Computed values

Within SevenNet-0 (machine-learned potential), neutral Mo_Ti in TiMoSi in Pnma (24-atom cell, from the pure elements) is found to have an E_form of 1.01 eV.
Neutral Se_Sn (next to 4 S and 2 Se) in VSn3S6Se2 in Cm (24-atom cell) was studied in r²SCAN, where its cell spin magnetic moment equals 2 Bohr magnetons and its largest single-site spin moment (m_max) equals 1.658 Bohr magnetons.
Mo substituting for Cr (9-fold site) in Cr5B2P in Fmmm (1 in 20) was studied in HSE06, where its density of states within about 0.4 eV of the Fermi energy equals 0.579 states/eV per atom.
Within HSE06, Lu_Ca in powellite (CaMoO4) (12.5% Lu) is found to have a cell spin magnetic moment of 1 Bohr magnetons.
Within BEEF-vdW, a (110)-oriented film of ScHfZn2 (about 9 Å thick, with Zr for the outermost Hf) is found to have a density of states within about 0.2 eV of the Fermi energy of 0.943 states/eV per atom.
The (111) surface of Cs2ThI6 in Fm-3m (13.7 Å film) was studied in HSE06, where its conduction band minimum below the vacuum level equals 2.43 eV.
Within PBEsol+DMFT, the (11-20) surface of MoZnInF6 in P312 (8.2 Å film) is found to have a largest persistent d-electron local moment in the paramagnet of 2.874 Bohr magnetons and a maximum instantaneous local moment of a d shell of 2.968 Bohr magnetons.
Within MACE-MPA-0 (machine-learned potential), CdHg2SeTe2 in Imm2 is found to have a formation enthalpy of -0.31 eV/atom.
Within rVV10, TiCr2Te2S4 in Cm is found to have a formation enthalpy of -0.74 eV/atom.
Neutral Ge_S (site 1 of 2) in Ge4S2SeTe in R3m (32-atom cell, from the pure elements) was studied in r2SCAN+SOC (remark: doubtful: it includes the strain energy of another functional's geometry), where its E_form equals 1.68 eV.
Neutral V_Pt in Zr2PtPdAl2 in P-6m2 (36-atom cell) was studied in r2SCAN+rVV10, where its density of states within about 0.4 eV of the Fermi energy equals 0.578 states/eV per atom.
MgCdSeTe in R3m was studied in PBEsol, where its reciprocal of the direction-averaged inverse hole effective mass equals 0.248 m_e, its shear modulus (VRH average) equals 13.92 GPa, its Hill-averaged Young's modulus equals 37.65 GPa, its elastic constant C11 equals 67.20 GPa and its elastic constant C12 equals 34.04 GPa.
Cr3C2 in Cmcm was studied in v2-sregTM, where its density of states within about 0.4 eV of the Fermi energy equals 0.782 states/eV per atom.
a Zr2TiNi(110) slab in P4mm (8.7 Å film) was studied in HSEsol, where its computed bandgap energy equals 0.00 eV.
Within optB88-vdW, ZrPdSb in Pnma is found to have a density of states within about 0.4 eV of the Fermi energy of 0.513 states/eV per atom.
Sr2Ni4Mg5Zn in Cmmm was studied in r²SCAN, where its theoretical density equals 4.170 g cm⁻³, its mean NN distance equals 2.677 Å, its a-axis lattice constant equals 5.898 Å, its b lattice parameter equals 10.06 Å, its cell length c equals 8.011 Å and its mean bond length at the Zn site for 8-fold coordination equals 2.678 Å.
Within r²SCAN, Cd3SSeTe in Cc is found to have a computed bandgap energy of 1.14 eV.
an InGeTe3(010) slab in P2_1/m (6.4 Å film) was studied in PBEsol (remark: doubtful), where its density of states within about 0.2 eV of the Fermi energy equals 0.483 states/eV per atom.
Within HSE06, neutral V_As (site 2 of 4) in In3Al3As4Sb2 in Cm (36-atom cell, from the pure elements) (remark: doubtful: it includes the strain energy of another functional's geometry) is found to have an E_form of 3.28 eV.
Ag_Pt in LaPtPdIn in P-6m2 (1 in 8) was studied in PBEsol, where its substitution energy equals 1.05 eV.
W_Ta in TaNbCAs in P6_3mc (1 in 8) was studied in HSE12, where its density of states within about 0.4 eV of the Fermi energy equals 0.257 states/eV per atom.
Within LDA, P_N (site 1 of 3) in Zr7C2N5 in P-1 (1 in 10) (remark: doubtful: it includes the strain energy of another functional's geometry) is found to have a substitution energy of 3.50 eV.
Within r²SCAN, Pb_In in Ba3In2As4 in C2/m (1 in 6) is found to have an a-axis lattice constant of 14.97 Å, a b lattice parameter of 4.574 Å, a cell length c of 10.30 Å, a mean dopant-site bond length (CN = 4) of 2.885 Å and a relative variation of the volume per atom of 1.229 %.
BaSr2CaS4 in Cmmm was studied in GAM (remark: doubtful), where its average electron effective mass equals 0.48 m_e.
Within r2SCAN+D4, C_P (site 1 of 4) in In2PAs in Cm (1 in 8) is found to have a computed largest eigenvalue gap in the neighborhood of the Fermi level of 0.486 eV and a computed E_LUMO − E_HOMO of 0.000 eV.
Within HSE06, Au_Pt in Cu3Au-type Pt3In (1 in 24) is found to have a density of states within about 0.4 eV of the Fermi energy of 0.545 states/eV per atom.
Neutral V_Mg (site 1 of 3) in Mg3In2SnO8 in Cm (28-atom cell, from the pure elements) was studied in r²SCAN, where its E_form equals 8.97 eV.
Within r²SCAN, a Mo2As3(100) slab in P2_1/m (12.0 Å film) is found to have a mean NN distance of 2.488 Å, a slab thickness between the outermost nuclei of 9.727 Å and a shortest nearest-neighbor distance of 2.386 Å.
Within r²SCAN, neutral V_Rh (7-fold site) in La3Rh7Au2 in C2/m (36-atom cell, from the pure elements) is found to have an E_form of 1.39 eV.
Within PBEsol+SOC, URu2Si2 in I4/mmm (remark: not the ground state) is found to have a total magnetic moment per atom of 0.25 μ_B/atom.
The (110) surface of SrSn4 in Cmcm (18.3 Å film) was studied in HSE06 (remark: doubtful), where its density of states within about 0.2 eV of the Fermi energy equals 0.420 states/eV per atom.
The (010) surface of RhAsS in Pca21 (11.5 Å film) was studied in LDA, where its ionisation energy equals 5.13 eV.